DFT results

According to HSE06, O vacancy in the vicinity of the a-In3GaZn2O8/a-Al2O3 interface (2.8 Å into the amorphous In3GaZn2O8 from interface 2, at a site bonded to 1 Ga + 1 In + 1 Zn) (remark: one site in one model; a metastable level; the glass itself may hold the carrier; includes a wider rearrangement of the stack; not converged with the cell's size; this method missed its lab check; includes rebonding) has an energy of the vertical +1 → 0 charge transition level measured from the valence band edge of amorphous In3GaZn2O8 of 2.86 eV, a reorganization energy in the final charge state, q = +1 → 0 of 0.71 eV, an energy of the vertical 0 → +1 charge transition level measured from the valence band edge of amorphous In3GaZn2O8 of 1.03 eV, a reorganization energy in the final charge state, q = 0 → +1 of 1.11 eV and an offset ΔQ of the potential energy minima in the configuration coordinate diagram, +1/0 of 7.5 amu^½ Å.